* Hf4Co7Ge6 (space group Im-3m), Ni substituting for Ge, 1 in 12: r2SCAN N(E) within ~0.4 eV of EF 0.434 states/eV per atom
* Ba2Rh (space group P-3m1), neutral Rh interstitial, 36-atom cell: LDA (remark: doubtful: the cells may differ in a second way, such as a distortion that only some of them made, so their differences needn't come from the stated change) N(E) within ~0.4 eV of EF 0.632 states/eV per atom